Simulation summary

Sn₂SSe [R-3m] by r2SCAN meta-GGA -> density 5.598 g/cm^3, nearest-neighbor distance averaged over all atoms 2.937 angstrom, a 4.184 angstrom, c-axis length 20.45 angstrom, Sn-site bond length averaged over the 6 nearest neighbours 2.957 angstrom
cesium tungsten nitride (CsW₂N₆) [Fd-3m] by DFT (PBE) -> density 6.284 g/cm^3, nearest-neighbor distance averaged over all atoms 2.145 angstrom, a 10.73 angstrom, N-site bond length averaged over the 2 nearest neighbours 1.983 angstrom
intermetallic LiAgSn [P6₃/mmc] by DFT (PBE) -> density 6.403 g/cm^3, nearest-neighbor distance averaged over all atoms 2.860 angstrom, a 4.782 angstrom, c-axis length 6.116 angstrom, Ag-site bond length averaged over the 11 nearest neighbours 3.030 angstrom
Al₄PAs₃ [I-42m] by DFT (PBE) -> density 3.311 g/cm^3, nearest-neighbor distance averaged over all atoms 2.428 angstrom, a 5.672 angstrom, c-axis length 11.34 angstrom, Al-site bond length averaged over the 4 nearest neighbours 2.456 angstrom
AlP₃N₄ [Pmm2] by PBE+D3(BJ) -> density 3.387 g/cm^3, nearest-neighbor distance averaged over all atoms 1.686 angstrom, a 2.927 angstrom, lattice parameter b 5.023 angstrom, c-axis length 5.868 angstrom, P-site bond length averaged over the 3 nearest neighbours 1.783 angstrom
cadmium vanadium oxide (Cd₂VO₄) [I4/mmm] by DFT (PBEsol) (remark: doubtful) -> density 6.905 g/cm^3, nearest-neighbor distance averaged over all atoms 1.981 angstrom, a 3.679 angstrom, c-axis length 12.07 angstrom, V-site bond length averaged over the 6 nearest neighbours 1.885 angstrom
Pb₂SbAuTe₅ [P3m1] by DFT (PBEsol) -> density 8.514 g/cm^3, nearest-neighbor distance averaged over all atoms 3.025 angstrom, a 4.303 angstrom, c-axis length 16.68 angstrom, Pb-site bond length averaged over the 6 nearest neighbours 3.181 angstrom
intermetallic AlGaBi₂ [P4/mmm] by DFT (PBE) -> density 8.264 g/cm^3, nearest-neighbor distance averaged over all atoms 3.246 angstrom, a 4.990 angstrom, c-axis length 4.154 angstrom, Al-site bond length averaged over the 12 nearest neighbours 3.340 angstrom
hafnium ditelluride (HfTe₂) [P-3m1] by PBE+D3(BJ) -> density 8.407 g/cm^3, nearest-neighbor distance averaged over all atoms 2.870 angstrom, a 3.883 angstrom, c-axis length 6.561 angstrom, Te-site bond length averaged over the 3 nearest neighbours 2.870 angstrom; vs experiment: a = 3.949, c = 6.651 Å (octahedral coordination)
In₂CN [R-3m] by DFT (PBE) -> density 7.810 g/cm^3, nearest-neighbor distance averaged over all atoms 2.381 angstrom, a 3.344 angstrom, c-axis length 16.84 angstrom, In-site bond length averaged over the 6 nearest neighbours 2.387 angstrom
LGSe (LiGaSe₂) [Ama2] by DFT (PBE) -> density 4.036 g/cm^3, nearest-neighbor distance averaged over all atoms 2.421 angstrom, a 8.215 angstrom, lattice parameter b 8.329 angstrom, c-axis length 11.28 angstrom; vs experiment: LiGaSe2 (Pna21): density = 4.24 g/cm³ (single crystal, calculated from X-ray cell)
In3GaNSb3 [Amm2] by r2SCAN meta-GGA -> density 5.896 g/cm^3, nearest-neighbor distance averaged over all atoms 2.418 angstrom, a 4.221 angstrom, lattice parameter b 8.635 angstrom, c-axis length 12.26 angstrom, N-site bond length averaged over the 4 nearest neighbours 2.299 angstrom
magnesium gallium antimonide (Mg₆GaSb) [Pmm2] by DFT (PBEsol) -> density 3.249 g/cm^3, nearest-neighbor distance averaged over all atoms 3.019 angstrom, a 5.072 angstrom, lattice parameter b 6.135 angstrom, c-axis length 5.541 angstrom, Mg-site bond length averaged over the 12 nearest neighbours 3.127 angstrom
nickel (Ni) by DFT (PBEsol) (remark: doubtful) -> density 9.379 g/cm^3; vs experiment: density = 8.8 g/cm³
normal spinel magnesium orthostannate by DFT (PBEsol) -> density 4.865 g/cm^3, nearest-neighbor distance averaged over all atoms 2.006 angstrom, a 8.580 angstrom, Sn-site bond length averaged over the 4 nearest neighbours 1.976 angstrom; vs experiment: density = 4.74 g/cm³, a = 8.6 Å (H1_1 (spinel type), diffraction)
lithium copper fluoride (Li₃CuF₆) [R-3] by DFT (PBE) -> density 3.116 g/cm^3, nearest-neighbor distance averaged over all atoms 1.933 angstrom, a 8.500 angstrom, c-axis length 10.14 angstrom, smallest separation between any copper atom and another atom 1.924 angstrom
AgKGeS₃ [P2₁] by r2SCAN meta-GGA -> density 3.449 g/cm^3, nearest-neighbor distance averaged over all atoms 2.407 angstrom, lattice parameter b 6.027 angstrom, c-axis length 7.536 angstrom, β (conventional cell) 108.5 °, K-site bond length averaged over the 4 nearest neighbours 3.296 angstrom
Mn5Cu3 [I4/mmm] by DFT (PBEsol) (remark: not the ground state; doubtful) -> density 8.463 g/cm^3, nearest-neighbor distance averaged over all atoms 2.511 angstrom, a 5.023 angstrom, c-axis length 7.238 angstrom, Cu-site bond length averaged over the 12 nearest neighbours 2.527 angstrom
Sb₇GaAs₈ [Pm] by DFT-LDA -> density 6.612 g/cm^3, nearest-neighbor distance averaged over all atoms 2.677 angstrom, a 7.306 angstrom, lattice parameter b 3.998 angstrom, c-axis length 13.48 angstrom, β (conventional cell) 104.0 °
hafnium disulfide (HfS₂) [P6₃mc] by PBE+D3(BJ) -> density 6.154 g/cm^3, nearest-neighbor distance averaged over all atoms 2.536 angstrom, a 3.601 angstrom, Hf-site bond length averaged over the 6 nearest neighbours 2.536 angstrom; vs experiment: HfS2 (hexagonal, P-3m1): density = 6 g/cm³
Al₂O₂Se [I4/mmm] by DFT-LDA -> density 4.557 g/cm^3, nearest-neighbor distance averaged over all atoms 2.111 angstrom, a 3.401 angstrom, c-axis length 10.39 angstrom, Al-site bond length averaged over the 4 nearest neighbours 1.893 angstrom
NiAgSbCl [R3m] by DFT (PBEsol) -> density 6.944 g/cm^3, nearest-neighbor distance averaged over all atoms 2.521 angstrom, a 3.418 angstrom, c-axis length 22.96 angstrom, Sb-site bond length averaged over the 4 nearest neighbours 2.519 angstrom
VRuCN [P3m1] by r2SCAN meta-GGA -> density 7.943 g/cm^3, nearest-neighbor distance averaged over all atoms 2.048 angstrom, a 2.822 angstrom, c-axis length 10.79 angstrom, V-site bond length averaged over the 6 nearest neighbours 2.070 angstrom
tantalum niobium phosphide (TaNb₂P₃) [P-6m2] by DFT (PBE) -> density 7.949 g/cm^3, nearest-neighbor distance averaged over all atoms 2.545 angstrom, a 3.327 angstrom, c-axis length 10.02 angstrom, P-site bond length averaged over the 6 nearest neighbours 2.545 angstrom
gold silver antimonide (AuAg₂Sb₃) [Fmm2] by DFT (PBEsol) -> density 9.887 g/cm^3, nearest-neighbor distance averaged over all atoms 2.822 angstrom, a 5.571 angstrom, lattice parameter b 10.23 angstrom, c-axis length 9.174 angstrom, Sb-site bond length averaged over the 15 nearest neighbours 3.352 angstrom
barium zirconium indium carbide (Ba₃Zr₃In₂C₂) [P-4m2] by r2SCAN meta-GGA -> density 6.001 g/cm^3, nearest-neighbor distance averaged over all atoms 2.651 angstrom, a 4.924 angstrom, c-axis length 10.72 angstrom, Ba-site bond length averaged over the 2 nearest neighbours 2.786 angstrom
Ni2AgSn [Fm-3m], +3.6% biaxial strain in the (110) plane by DFT (PBEsol) -> density 9.758 g/cm^3, nearest-neighbor distance averaged over all atoms 2.602 angstrom, shortest Ag–neighbor distance in the first coordination shell 2.630 angstrom, largest Ag–ligand distance in the first coordination shell 2.713 angstrom, out-of-plane strain normal to (110) -3.286 %
SiC [C2/c] by r2SCAN meta-GGA -> density 3.226 g/cm^3, nearest-neighbor distance averaged over all atoms 1.780 angstrom, a 7.256 angstrom, lattice parameter b 5.610 angstrom, c-axis length 5.158 angstrom, β (conventional cell) 128.1 °; vs experiment: SiC (α, P63mc): density = 3.17 g/cm³ (ceramic, sintered with B and Al additions, about 99% dense)
barium lead titanium oxide (BaPbTi₂O₆) [Fm-3m] by DFT (PBE) -> density 6.949 g/cm^3, nearest-neighbor distance averaged over all atoms 2.166 angstrom, a 8.003 angstrom, Pb-site bond length averaged over the 12 nearest neighbours 2.829 angstrom
HfSSe [P3m1] by PBE+D3(BJ) -> density 7.006 g/cm^3, nearest-neighbor distance averaged over all atoms 2.579 angstrom, a 3.656 angstrom, c-axis length 5.927 angstrom, Hf-site bond length averaged over the 6 nearest neighbours 2.601 angstrom
lutetium gallium aluminum oxide (Lu₂GaAlO₆) [R3] by DFT (PBE) -> density 8.152 g/cm^3, nearest-neighbor distance averaged over all atoms 1.984 angstrom, a 5.328 angstrom, c-axis length 13.49 angstrom
CuPt-type Ga₂SbAs by DFT (PBE) -> density 5.195 g/cm^3, nearest-neighbor distance averaged over all atoms 2.542 angstrom, a 4.235 angstrom, c-axis length 20.75 angstrom, Sb-site bond length averaged over the 4 nearest neighbours 2.645 angstrom